Calculated properties

| Formula | Symmetry | Case | Functional | Remark | Result |
|---|---|---|---|---|---|
| tin carbide | F-43m | cell parameters taken from TiC | optB88-vdW | - | hole mass (harmonic mean over directions) 0.342 m_e; shear modulus (Hill average) 102.2 GPa; Young's modulus (Hill average) 274.6 GPa; elastic constant C11 365.3 GPa; elastic constant C12 256.3 GPa; elastic constant C44 155.5 GPa |
| Na2SnTeO6 | R-3 | - | DFT (PBE) | - | hole mass (harmonic mean over directions) 3.173 m_e |
| germanium monosulfide | - | atomically thin sheet | DFT (LDA) | - | hole mass (harmonic mean over directions) 0.211 m_e; mean in-plane Young's modulus of the sheet 32.21 N/m |
| GeSiN₂O | P2₁ | -0.75% biaxial strain parallel to (100) | revPBE+D3(BJ)-ATM | - | hole mass (harmonic mean over directions) 1.784 m_e; energy relative to the unstrained cell 0.957 meV/atom; mean in-plane stress, positive in tension -1.580 GPa |
| zincblende aluminum phosphide | - | +0.75% [110]/[001] shear strain | PW91 | - | hole mass (harmonic mean over directions) 0.345 m_e; energy relative to the unstrained cell 0.224 meV/atom; shear stress 0.458 GPa |
| ordered Mg₀.₄Hg₀.₆Se₀.₂Te₀.₈ | Imm2 | - | DFT (r2SCAN) | - | hole mass (harmonic mean over directions) 0.142 m_e |
| Hf₃Ge₃N₈ | R3 | - | DFT (PBE) | doubtful | hole mass (harmonic mean over directions) 1.364 m_e |
| ilmenite cadmium metastannate | R-3 | -1.5% biaxial strain parallel to (0001) | DFT (PBEsol) | doubtful | hole mass (harmonic mean over directions) 2.340 m_e |
| bridgmanite (magnesium metasilicate) | Pnma | - | mBJ | - | hole mass (harmonic mean over directions) 1.732 m_e |
| ilmenite-type MgSnO3 | R-3 | -0.5% biaxial strain in the (0001) plane | DFT (PBEsol) | - | hole mass (harmonic mean over directions) 1.775 m_e; energy relative to the unstrained cell 0.727 meV/atom; mean in-plane stress, positive in tension -1.783 GPa |
| Mg2Zn3O5 | Cm | +1.5% uniaxial strain along [100] | DFT (PBE) | doubtful | hole mass (harmonic mean over directions) 0.770 m_e |
| Ti₃SrBa₂O₉ | Cmmm | - | DFT (PBEsol) | doubtful | hole mass (harmonic mean over directions) 1.106 m_e |